[r²SCAN on HSE06 geometries] m-hafnium oxide, nearest-neighbor Vac_O–Ca_Hf pair, charge -1, spin 1/2, on the O site with 3 Hf at a mean 2.08 Å, about C1 symmetry, nucleus: Hf with 6 O at 2.04 to 2.23 Å, 3.44 Å from the atom with the most spin: net spin within the atom's Voronoi cell = 0.228 electrons
[DFT-HSE06] 4H-SiC (space group P63mc), B on C's site next to Be on Si's site, 4H polytype, charge -2, spin 1/2, on the hexagonal site of Si and the quasi-cubic site of C, about Cs symmetry, nucleus: Si with 3 C at 1.89 to 1.91 Å and 1 B at 1.91 Å, 1.91 Å from the atom with the most spin: net spin within the atom's Voronoi cell = 0.017 electrons, s-orbital spin population in the atom's PAW sphere = -0.002 electrons, atomic p spin population ρ_p (PAW sphere) = -0.004 electrons, atomic d spin population ρ_d (PAW sphere) = 0.009 electrons
[PBEsol on HSE06 geometries] diamond cubic silicon (space group Fd3̄m, No. 227), nearest-neighbor Niᵢ–Ga_Si pair, charge 0, spin 1/2, about Cs symmetry, nucleus: Si with 1 Ni at 2.33 Å, 3 Si at 2.34 to 2.37 Å and 1 Ga at 2.55 Å, 2.33 Å from the atom with the most spin, mean of 2 alike: net spin within the atom's Voronoi cell = 0.064 electrons